- Pt3Zn10 in #8: r2SCAN nearest-neighbour Pt–Zn distance 2.53 Å, distance between nearest zinc atoms 2.54 Å
- HLiO7SrTa2 in #40: r2SCAN per-atom electron population of the occupied Ta(5d) states 2.3, DOS-weighted average of E − E_VBM over occupied Ta 5d states -3.58 eV, per-atom electron population of the occupied O(2p) states 5.0, DOS-weighted average of E − E_VBM over occupied O 2p states -2.21 eV, per-atom electron population of the occupied H(1s) states 0.3, DOS-weighted average of E − E_VBM over occupied H 1s states -5.83 eV
- C22H34MnN6O12 in #2: r²SCAN+rVV10 hole band mass in a direction inclined at 3° to [100] 12 m_0
- Ga3Al4 in Immm: r2SCAN absorption cross section per unit volume of a small sphere in water from 400 to 700 nm 1.8 μm²/μm³, absorption cross section per unit volume of a small sphere in water from 700 to 1350 nm 0.69 μm²/μm³
- La3Ni4Sb4 in #71: r2SCAN average Bader charge of La 1.52 e, average Bader charge of Ni -0.46 e, average Bader charge of Sb -0.68 e
- LaMg4Sc in #8: r2SCAN volume magnetization μ0M 0.022 T, spin polarization P at the Fermi energy 1 %
- CaIrBO5 in P-1: r2SCAN Ca 3d partial density of states at the Fermi level per eV per Ca atom 0.013, Ir 5d partial density of states at the Fermi level per eV per Ir atom 0.77, B 2p partial density of states at the Fermi level per eV per B atom 0.008, O 2p partial density of states at the Fermi level per eV per O atom 0.13
- In5Mg8Zn in #82: r2SCAN ⟨V_Bader⟩(Mg) 8.8 Å³, ⟨V_Bader⟩(Zn) 43.6 Å³, ⟨V_Bader⟩(In) 41.9 Å³
- Sb2Sc7Te2 in #44: r2SCAN relative change in magnetic moment per unit volumetric strain, (dM/M)/(dV/V) 1.55, bulk modulus under hydrostatic loading 72.6 GPa
- NiSi2Zr in #63: r2SCAN interband ε2 at 0.5 eV 58, interband ε2 at 0.75 eV 41, interband ε2 at 1 eV 40, interband ε2 at 1.25 eV 36, interband ε2 at 1.5 eV 30, interband ε2 at 2 eV 22
- Ac2Ge2O7 in P1: r2SCAN per-atom electron population of the occupied Ge(4p) states 1.0, DOS-weighted average of E − E_VBM over occupied Ge 4p states -3.52 eV, per-atom electron population of the occupied O(2p) states 4.9, DOS-weighted average of E − E_VBM over occupied O 2p states -1.84 eV
- Ge2PdSn3Sr3 in #189: r2SCAN unsigned quadrupole coupling constant (QCC) of Ge 92.3 MHz, highest pure quadrupole resonance frequency of germanium 15.4 MHz
- Na3O8TcY3 in #166: r2SCAN spacing between the uppermost valence band and the next one of like spin 0.09 eV
- GeK2O4Zn in #29: r2SCAN ⟨V_Bader⟩(K) 18.6 Å³, ⟨V_Bader⟩(Zn) 11.0 Å³, ⟨V_Bader⟩(Ge) 8.0 Å³, ⟨V_Bader⟩(O) 16.3 Å³
- AlY2Zn16 in #160: r2SCAN optical dielectric constant (real part, 633 nm) 3.0, absorptive part ε2 of the complex permittivity for 633 nm light 35
- C5H4MnN2O5 in #4: r²SCAN+rVV10 shear modulus G 9.6 GPa, E 25.7 GPa, Poisson ratio (ν) 0.34, D_calc 2.19 g/cm3, bulk modulus under hydrostatic loading 15.2 GPa, Ranganathan–Ostoja-Starzewski anisotropy index 13
- Ga3InPd4Sr2 in #115: r2SCAN elastic stiffness C11 114 GPa, elastic stiffness C12 57.5 GPa, elastic stiffness C13 77.5 GPa, elastic stiffness C33 104 GPa, elastic stiffness C44 28.2 GPa, elastic stiffness C66 12.8 GPa
- AgBaSn3 in #107: r2SCAN average Bader charge of Ba 1.30 e, average Bader charge of Ag -0.52 e, average Bader charge of Sn -0.26 e
- Sr3Mn2TaO9 in P-3m1: HSE06 calculated bandgap 1.69 eV
- Ca3CuZn8 in #160: r2SCAN reflectivity (450 nm) 71 %, reflectivity (550 nm) 70 %, reflectivity (633 nm) 69 %, reflectivity (650 nm) 70 %
- BaNi4Si12 in #204: r2SCAN density of states at the Fermi level 0.37 per eV per atom
- InPdSm in #189: r2SCAN shear modulus G 23.2 GPa, E 64.2 GPa, Poisson ratio (ν) 0.38, D_calc 9.13 g/cm3, bulk modulus under hydrostatic loading 89.6 GPa, Ranganathan–Ostoja-Starzewski anisotropy index 2.6
- Zn2In3Ga4 in P-1: r2SCAN interband ε2 at 0.5 eV 118, interband ε2 at 0.75 eV 57, interband ε2 at 1 eV 42, interband ε2 at 1.25 eV 41, interband ε2 at 1.5 eV 43, interband ε2 at 2 eV 36
- BiGe2LiO6 in #15: r2SCAN unsigned quadrupole coupling constant (QCC) of Bi 97.8 MHz, highest pure quadrupole resonance frequency of bismuth 15.1 MHz, Ge-site Vzz -5.84 ×10²¹ V/m², EFG asymmetry (Ge) 0.38, unsigned quadrupole coupling constant (QCC) of Ge 27.7 MHz, highest pure quadrupole resonance frequency of germanium 4.56 MHz